clean Al(110) surface after addition of 2.2 F/nm², recoil ejection of F from the surface, kick along the outward normal to the F atom, which has 1 F-Al bond to the surface and is outermost, 0.90 nm² cell at 0 K, one trajectory after a recoil of 7.01 eV
functional: r2SCAN molecular dynamics
peak magnitude of the restoring force acting on the F recoil: 3.67 eV/Å
vertical rise Δz of F at maximum force: 0.36 Å
θ_exit (from the surface normal, as the F comes clear): 0 °
E_kin,∥(F) on clearing the surface: 0.00 eV
instantaneous kinetic energy of the substrate atoms as the F breaks clear: 0.16 eV
max. displacement in the slab as the F gets clear: 0.78 Å

pristine Ge(100) in the p(2×2) buckled-dimer reconstruction after an uptake of 4.7 HF nm⁻², recoil ejection of F from the surface, kick along the outward normal to the F atom, which has 1 F-Ge bond to the surface and is outermost, 1.28 nm² cell at 0 K, one trajectory after a recoil of 5.554 eV
functional: r2SCAN molecular dynamics
peak magnitude of the restoring force acting on the F recoil: 3.45 eV/Å
vertical rise Δz of F at maximum force: 0.45 Å
θ_exit (from the surface normal, as the F comes clear): 4 °
E_kin,∥(F) on clearing the surface: 0.00 eV
instantaneous kinetic energy of the substrate atoms as the F breaks clear: 0.15 eV
max. displacement in the slab as the F gets clear: 0.32 Å